DFT results

Ca6La6NiGe11 (#11) | r²SCAN (remark: the magnetic order is undecided) | maximum local moment m_max 0.08 μ_B | magnetization 0.01 T | magnitude of the spin polarization at the Fermi level 5 %
InAlO3 (#194), hydrogen interstitial | derived from HSE06, and from the study of a defect (r2SCAN, against HSE06's band edges) | E_form(H⁺) at the H donor level 2.33 eV
Cs6RbSiAs7S15 (#1) | r2SCAN+rVV10 | shear modulus 6 GPa | Young modulus 16 GPa
Si5O4N4 (#26), helium interstitial | r²SCAN | binding energy of a single interstitial He atom -0.27 eV
CrTaMo2O10 (P21/m) | r2SCAN+U | average volume per atom 12.5 Å^3/atom
Ni7Al (Fm-3m) | r²SCAN | average volume per atom 10.8 Å^3/atom
CuCd16Ge8Si8P31 (#1) | r2SCANh | average volume per atom 21.8 Å^3/atom
ReBr3 (P21/m) | r2SCAN+rVV10 | average volume per atom 29.5 Å^3/atom